Compound & Symmetry & Method & Heat of formation [eV per atom] \\
\hline
MnFe₄Pd₂Ni₃ & P4mm & PET-OMat-S (machine-learned potential) & -0.04 \\